homogeneous gas-phase silylation step Si(OCH3)4 + SiH4 → CH3OSi(OCH3)(SiH3)OCH3 + CH3OH by transition-state theory with Eckart tunneling on ωB97M-V//ωB97X-D3(BJ) (remark: not checked against measurements) → log10 of the per-collision reaction probability at 100 °C in the high-pressure limit -40.3, log10 of the per-collision reaction probability at 200 °C in the high-pressure limit -32.6, log10 of the per-collision reaction probability at 300 °C in the high-pressure limit -27.5, log10 of the per-collision reaction probability at 400 °C in the high-pressure limit -23.9
Ti(N(CH3)2)3Cp adsorbed on N/Ti-terminated TiN(100) by rev-vdW-DF2 → ΔZPVE on adsorption 0.02 eV, q_ads (Bader) -0.09 e, Δφ on adsorption at 1.34 nm² per adsorbate -0.40 eV, maximum harmonic vibrational wavenumber of the adsorbate 3145 cm⁻¹
methylated a-SiO2 representing SiOCH, with surface densities of 2.8 nm⁻² for Si-CH3 and 1.4 nm⁻² for OH, (ethylcyclopentadienyl)(pyrrolyl)ruthenium adsorbed on a full inhibitor layer of (dimethylamino)trimethylsilane (bound by SiMe3(NMe2) + H* → SiC3H9* + C2H7N; 0.7 per nm²), 1.45 nm² cell by transition-state theory on HSE06-D3(BJ)//r2SCAN+rVV10 (remark: not checked against measurements; one patch of a glass that a learned potential made; the slab may have a lower form; with estimated vibrations) → Arrhenius desorption activation energy of the intact molecule at 250 °C 0.64 eV, common logarithm of k_des in s⁻¹ for the molecularly adsorbed species leaving intact at 150 °C 10.3, common logarithm of k_des in s⁻¹ for the molecularly adsorbed species leaving intact at 250 °C 11.8, common logarithm of k_des in s⁻¹ for the molecularly adsorbed species leaving intact at 350 °C 12.8
a-InGaZnO (In:Ga:Zn = 5:1:6), O atom (bonded to 1 In and 3 Zn; 3.35 Å from the defect) at interstitial H (charge +1; as a hydroxyl; nearest metals Zn at 2.4 Å, Zn at 2.4 Å, In at 2.5 Å, Zn at 2.8 Å and In at 2.9 Å) by r2SCAN (remark: such values missed their lab check; a learned potential made the glass) → ¹⁷O QCC (C_Q) 3.46 MHz, electric field gradient asymmetry parameter 0.54
luzonite Ga0.75Al0.25As [P-43m], point defect Zn_Al, an ordered alloy by HSE06 (remark: not checked against measurements) → upper limit of the stable charge-state range 0.00 e, lowest stable net charge -1 e
gas-phase dissociative ionization e⁻ + Si(allyl)H3 → Si(allyl)H2⁺ + H + 2 e⁻ by ωB97M-V//ωB97X-D3(BJ) (remark: not checked against measurements) → thermodynamic threshold (T = 0 K) 10.29 eV
the aqueous cleavage of the Hf-N bond of Hf(OH)3-NHHf(OH)3 (a cluster model of the oxidised surface of a nitride of Hf) by HF2⁻, 3 further explicit waters, etchant at 1 mol/L, a path on which the metal first binds the new group by LC-ωPBE-D3(BJ)/SMD//B3LYP-D4 (remark: this method missed its lab check; includes the metal's uptake of water; the metal may hold too few waters; forms with a further bridge, which can be much lower, were left out) → complexation free energy at 25 °C (reactant complex minus separated reactants) -153.9 kJ mol⁻¹, ΔG of TS1 for Hf-F bond formation at 25 °C with respect to the separate reactants -136.3 kJ mol⁻¹, ΔG(INT) relative to isolated reactants (bond unbroken, new metal-bound group other than H₂O, T = 25 °C) -203.6 kJ mol⁻¹, Gibbs energy at 25 °C of the second transition state, where the hafnium–nitrogen bond breaks, referenced to infinitely separated reactants -149.3 kJ mol⁻¹, product-complex free energy at 25 °C, referenced to the free reactants -261.1 kJ mol⁻¹
third transition state in the aqueous cleavage of the Si-O bond of Si(CH3)(OH)2-OSiH3 (a cluster model of a low-k organosilicate) by HF with H3PO4, 3 further explicit waters, etchant at 1 mol/L, its parts already together, associative path; at this point: Si-O breaks by B3LYP-D4/C-PCM → distance between the central Si and the leaving O 2.321 Å, abs(ν_imag) 118 cm⁻¹